| Formula | Symmetry | Case | Functional | Remark | Result |
|---|---|---|---|---|---|
| NbAl3 (niobium trialuminide) | #139 | D0₂₂, shear (010)/[100], all other stress components relaxed | DFT (r2SCAN) | - | elastic strain energy per atom at a shear strain of 1.4% 1.4 meV per atom; elastic strain energy per atom at a shear strain of 3.5% 8.9 meV per atom; elastic strain energy per atom at a shear strain of 7% 35.4 meV per atom; elastic strain energy per atom at a shear strain of 10.5% 78.2 meV per atom; elastic strain energy per atom at a shear strain of 14% 135.7 meV per atom; elastic strain energy per atom at a shear strain of 17.5% 205.6 meV per atom |
| Ru (ruthenium) | #194 | ordered substitutional alloy with In occupying 1/16 of the Ru sites, Ru15In (P-6m2), uncharged cell, stretched in the [0001] direction with all other strains free to relax | DFT (r2SCAN) | run without spin, though a magnetic state lies lower at the highest stress | deformation energy ΔE at 1% strain in tension 1.9 meV per atom; deformation energy ΔE at 2.5% strain in tension 11.9 meV per atom; deformation energy ΔE at 5% strain in tension 45.1 meV per atom; deformation energy ΔE at 7.5% strain in tension 94.6 meV per atom; deformation energy ΔE at 10% strain in tension 153.6 meV per atom; deformation energy ΔE at 12.5% strain in tension 215.1 meV per atom |
| InAs (indium arsenide) | #216 | pure shear stress on the (110) plane in the [001] direction | DFT (r2SCAN) | - | elastic strain energy per atom at a shear strain of 1.4% 0.7 meV per atom; elastic strain energy per atom at a shear strain of 3.5% 4.2 meV per atom; elastic strain energy per atom at a shear strain of 7% 16.8 meV per atom; elastic strain energy per atom at a shear strain of 10.5% 37.8 meV per atom; elastic strain energy per atom at a shear strain of 14% 67.6 meV per atom; elastic strain energy per atom at a shear strain of 17.5% 105.9 meV per atom |
| HfO2 (hafnia) | #29 | polar orthorhombic phase (b < c < a), resolved shear on (110) in [001], other stresses zero | DFT (r2SCAN) | - | elastic strain energy per atom at a shear strain of 9.2% 26.6 meV per atom |
| Al3Sc (scandium trialuminide) | #221 | L12 phase, uniaxially compressed along [110] with the remaining stresses relaxed to zero | DFT (r2SCAN) | - | stored elastic energy at 12% strain in compression 220.8 meV per atom; stored elastic energy at 14% strain in compression 320.8 meV per atom; stored elastic energy at 16% strain in compression 448.4 meV per atom |
| BeSe (beryllium selenide) | #216 | pure shear stress on the (111) plane in the [-1-12] direction | DFT (r2SCAN) | - | elastic strain energy per atom at a shear strain of 1.4% 0.5 meV per atom; elastic strain energy per atom at a shear strain of 3.5% 3.2 meV per atom; elastic strain energy per atom at a shear strain of 7% 13.2 meV per atom; elastic strain energy per atom at a shear strain of 10.5% 30.5 meV per atom; elastic strain energy per atom at a shear strain of 14% 55.4 meV per atom; elastic strain energy per atom at a shear strain of 17.5% 88.0 meV per atom |
| HfC | Fm-3m | in tension along [100], other stresses relaxed | DFT (r2SCAN) | past the first instability in r2SCAN | deformation energy ΔE at 25% strain in tension 502.5 meV per atom |
| Ni2Si (dinickel silicide) | #62 | Co2Si structure with b < a < c, sheared on the (101) plane in the [010] direction, remaining stresses relaxed to zero | DFT (r2SCAN) | - | elastic strain energy per atom at a shear strain of 1.4% 0.5 meV per atom; elastic strain energy per atom at a shear strain of 3.5% 3.1 meV per atom; elastic strain energy per atom at a shear strain of 7% 12.3 meV per atom; elastic strain energy per atom at a shear strain of 10.5% 26.6 meV per atom; elastic strain energy per atom at a shear strain of 14% 44.7 meV per atom; elastic strain energy per atom at a shear strain of 17.5% 65.0 meV per atom |
| Mo (molybdenum) | #229 | ordered substitutional alloy with Li occupying 1/16 of the Mo sites, Mo15Li cell in Pm-3m, no net charge, uniaxial-stress tension in [100], other stress components zero | DFT (r2SCAN) | - | deformation energy ΔE at 13.9% strain in tension 224.1 meV per atom; deformation energy ΔE at 15% strain in tension 250.9 meV per atom; deformation energy ΔE at 16.2% strain in tension 280.2 meV per atom; deformation energy ΔE at 17.5% strain in tension 307.9 meV per atom |
| Si2N2O | Cmc21 | sinoite structure, axes c < b < a, in tension along [010], other stresses relaxed | DFT (r2SCAN) | - | deformation energy ΔE at 15% strain in tension 189.4 meV per atom; deformation energy ΔE at 17.5% strain in tension 253.2 meV per atom; deformation energy ΔE at 20% strain in tension 323.5 meV per atom; deformation energy ΔE at 22.5% strain in tension 399.3 meV per atom; deformation energy ΔE at 25% strain in tension 479.3 meV per atom; deformation energy ΔE at 27.5% strain in tension 562.2 meV per atom |
| RuO2 (ruthenium(IV) oxide) | #136 | rutile type, shear system (010)[001], other stress components held at zero | DFT (r2SCAN) | run without spin, though a magnetic state lies lower at the highest stress; past the peak, where the crystal may have given way; past the first instability in r2SCAN | elastic strain energy per atom at a shear strain of 27.6% 312.2 meV per atom |
| ZrN (zirconium nitride) | #225 | (111) equi-biaxial tensile straining with free Poisson relaxation perpendicular to the plane | DFT (r2SCAN) | - | strain energy at 0.8% biaxial strain 2.2 meV per atom; strain energy at 2% biaxial strain 13.4 meV per atom; strain energy at 4% biaxial strain 52.5 meV per atom; strain energy at 6% biaxial strain 115.9 meV per atom; strain energy at 8% biaxial strain 200.7 meV per atom; strain energy at 10% biaxial strain 303.9 meV per atom |
| Ag (silver) | #225 | under uniaxial tension along [100], all other stress components relaxed | DFT (r2SCAN) | past the first instability in r2SCAN | deformation energy ΔE at 42.5% strain in tension 392.0 meV per atom |
| Ti5Si3 | P63/mcm | Mn5Si3-type structure, in tension along [0001], other stresses relaxed | DFT (r2SCAN) | run without spin, though a magnetic state lies lower at the highest stress; past the first instability in r2SCAN | deformation energy ΔE at 25% strain in tension 436.9 meV per atom; deformation energy ΔE at 27.5% strain in tension 491.9 meV per atom |
| RhAl (rhodium aluminide) | #221 | under uniaxial tension along [100], all other stress components relaxed | DFT (r2SCAN) | - | deformation energy ΔE at 1% strain in tension 1.2 meV per atom; deformation energy ΔE at 2.5% strain in tension 6.1 meV per atom; deformation energy ΔE at 5% strain in tension 18.5 meV per atom; deformation energy ΔE at 7.5% strain in tension 35.1 meV per atom; deformation energy ΔE at 10% strain in tension 57.3 meV per atom; deformation energy ΔE at 12.5% strain in tension 84.1 meV per atom |
| InN (indium nitride) | #186 | wurtzite phase, under pure shear stress on the (0001) plane in the [2-1-10] direction | DFT (r2SCAN) | - | elastic strain energy per atom at a shear strain of 21% 99.2 meV per atom; elastic strain energy per atom at a shear strain of 24.5% 130.2 meV per atom; elastic strain energy per atom at a shear strain of 28% 162.5 meV per atom; elastic strain energy per atom at a shear strain of 29.8% 178.6 meV per atom; elastic strain energy per atom at a shear strain of 31.5% 194.3 meV per atom |